transition-state theory on r²SCAN+rVV10 run on amorphous Si₃N₄ with surface densities of 4.3 NH₂ and 4.3 NH per nm², reaction N-H* + Hf(MeCp)2Me2 → N-Hf(MeCp)2Me* + CH4 (Hf(MeCp)2Me2 = dimethylbis(methylcyclopentadienyl)hafnium), surface cell area 2.33 nm², p = 10 Pa (remark: this method missed its lab check on sticking probabilities; its edge-sharing tetrahedra may be unusually reactive; one patch of a glass that a learned potential made; the slab has a lower form) finished: log10(net TOF / s⁻¹) at 150 °C, without competing reactions = -5.0, log10(net TOF / s⁻¹) at 250 °C, without competing reactions = -4.6, log10(net TOF / s⁻¹) at 350 °C, without competing reactions = -4.4, log10(net TOF / s⁻¹) at 450 °C, without competing reactions = -4.2
transition-state theory on ωB97M-V//r²SCAN+rVV10 run on amorphous SiO2 with 4.1 OH per nm², reaction O-H* + SiH2(NEt2)2 → O-SiH2(NEt2)* + HNEt2 (SiH2(NEt2)2 = bis(diethylamino)silane), 1.45 nm² cell, gas at 10 Pa (remark: r2SCAN+rVV10 missed its lab check on sticking probabilities; one patch of a glass that a learned potential made; the reference surface relaxed to a lower form; the slab has a lower form) finished: log10(net TOF / s⁻¹) at 150 °C, without competing reactions = 4.2, log10(net TOF / s⁻¹) at 250 °C, without competing reactions = 3.0, log10(net TOF / s⁻¹) at 350 °C, without competing reactions = 1.9, log10(net TOF / s⁻¹) at 450 °C, without competing reactions = 1.1